Calculated properties

PW91 run on ordered Mg0.5Zn0.5Sc2O4 [F-43m] finished: volume = 12.2 Å3/atom
r²SCAN run on ordered AlP0.6As0.4 [I-4m2], -2.25% biaxial strain in the (110) plane, other dimensions held finished: average nearest-neighbor distance ⟨dNN⟩ = 2.365 Å, shortest Al–neighbor distance in the first coordination shell = 2.348 Å, first-shell Al bond distance (max.) = 2.403 Å
MACE-MPA-0 (machine-learned potential) run on MnCoPdNi [Pmm2], +1.5% biaxial strain in the (001) plane finished: volume = 13.2 Å3/atom
RPBE run on rock-salt ScAs [Fm-3m] finished: density of states N(E) averaged over approximately EF ± 0.2 eV = 0.132 states/eV per atom
HSE06@PBE run on NaTa3O8 [Pmmn], +2.4% uniaxial strain along [010] finished: computed VBM–CBM gap = 5.07 eV
r²SCAN run on SnWO5 [Pm] (remark: doubtful: it includes the strain energy of another functional's geometry) finished: formation energy = -1.95 eV atom⁻¹
GGA-PBE run on Ba2ZrVS6 [P-3m1], -0.75% biaxial strain in the (11-20) plane finished: density of states N(E) averaged over approximately EF ± 0.2 eV = 0.342 states/eV per atom, spin polarisation in the vicinity of the Fermi level = 54.20 %, largest on-site spin moment = 0.453 μB, total energy per atom referenced to zero strain = 0.775 meV/atom, ⟨σ∥⟩ (tension positive) = -0.653 GPa
PBE0@PBE run on Ca4Al6O12S [I-43m] finished: computed Eg^dir = 5.534 eV
r²SCAN run on BaGaGeH [P3m1] finished: lowest zone-center optical phonon frequency (negative if imaginary) = 101.3 cm-1
GGA-PBEsol run on ordered PdNiSi0.5Ge1.5 [Pm], -3% biaxial strain in the (001) plane finished: volume = 13.9 Å3/atom
r²SCAN run on HfCo6Ge4Si2 [P-6m2], +2% biaxial strain in the (11-20) plane finished: density of states N(E) averaged over approximately EF ± 0.4 eV = 0.594 states/eV per atom, total energy per atom referenced to zero strain = 13.30 meV/atom, ⟨σ∥⟩ (tension positive) = 8.352 GPa
bond-order (force field) run on Cd3Se2Te [P3m1], +3% biaxial strain in the (0001) plane finished: lowest zone-center optical phonon frequency (negative if imaginary) = 47.40 cm-1
GGA-PBEsol run on NbVO4 [Cmmm], +1.5% uniaxial strain along [001] finished: net magnetic moment μ = 0.31 Bohr magnetons per atom
r²SCAN+rVV10 run on ordered CdSe0.5Te0.5 [R3m] finished: computed Eg^dir = 0.624 eV
r²SCAN+SOC run on LiCaSn [P-6m2] finished: formation energy = -0.64 eV atom⁻¹
PBE+D3(BJ) run on SrSnO2 [P4mm] finished: harmonic mean of the directional hole effective masses = 0.643 m_e